Crystal & Space group & Method & Result \\
\hline
Ba6TeSe5 & C2/m & r2SCAN+rVV10 & shear modulus of elasticity 22.5 GPa; Young's modulus 56.7 GPa; ν 0.26; density 5.00 g/cm3; bulk modulus −V(∂P/∂V) 38.9 GPa; universal anisotropy factor AU 1.2 \\
TiNb2O7 & P1 & r²SCAN & formation enthalpy -3.02 eV per atom \\
Mg2NiSbO6 & P21/m & r2SCAN+U & Bader partial charge averaged over Mg sites 1.77 e; Bader partial charge averaged over Ni sites 1.48 e; Bader partial charge averaged over Sb sites 3.05 e; Bader partial charge averaged over O sites -1.34 e \\
orthorhombic Ga3V2Ti3 & Immm & r²SCAN & g(EF) 0.51 per eV per atom \\
orthorhombic PbTl2Ca3 & Cmmm & r²SCAN & average volume per atom 29.1 Å^3/atom \\
triclinic Al2Y13 & P-1 & r²SCAN & Y–Al nearest-neighbor distance 3.07 Å; dNN(Y–Y) 3.33 Å \\
tetragonal Mn2Ba2S5 & P4/mmm & r²SCAN & Ba 5p orbital occupancy per atom 6.0; barium 5p band centre (filled states only, Fermi level at zero) -12.49 eV; Mn 3d orbital occupancy per atom 5.3; manganese 3d band centre (filled states only, Fermi level at zero) -3.35 eV; S 3p orbital occupancy per atom 5.1; sulfur 3p band centre (filled states only, Fermi level at zero) -2.51 eV \\
trigonal RbAsP2O8 & P-3 & r²SCAN & formation enthalpy -2.06 eV per atom \\
orthorhombic RePuB4 & Pbam & r²SCAN & Bader partial charge averaged over Pu sites 1.51 e; Bader partial charge averaged over Re sites 0.38 e; Bader partial charge averaged over B sites -0.47 e \\
Th3MoN6 & Cmc21 & r²SCAN & average volume per atom 16.1 Å^3/atom \\
orthorhombic C2H5Cl3O & Pca2_1 & r2SCAN+rVV10 & Cl 3p orbital occupancy per atom 5.1; chlorine 3p band centre (filled states only, valence band top at zero) -2.24 eV \\
Sr3Pd4In4 & Immm & r²SCAN & abs. cross section per particle volume (small sphere in water, 400–700 nm) 24 μm²/μm³; abs. cross section per particle volume (small sphere in water, 700–1350 nm) 5.3 μm²/μm³ \\